Calculated properties

DD-PBE0 on HSE06 geometries gives a pair made of a N-site vacancy and a Sc-for-Al substitution in wurtzite aluminum nitride in P63mc, no. 186 (charge 0, spin 1/2, about Cs symmetry, nucleus: Al with 3 N at 1.88 to 1.90 Å, 2.93 Å from the atom with the most spin) (remark: the isotropic part lacks core polarization) an isotropic ²⁷Al hyperfine coupling a of -35.6 MHz and an axial ²⁷Al hyperfine coupling b (A∥ = a + 2b) of -2.62 MHz. DD-PBE0 on HSE06 geometries predicts that Hf on Al's site next to Zn on Al's site in alpha-Al2O3 in R-3c (charge -1, spin 1/2, about C1 symmetry, nucleus: Al with 6 O at 1.81 to 2.00 Å, 3.27 Å from the atom with the most spin) (remark: the isotropic part lacks core polarization) has an isotropic ²⁷Al hyperfine coupling a of 13.6 MHz and an axial ²⁷Al hyperfine coupling b (A∥ = a + 2b) of 0.70 MHz.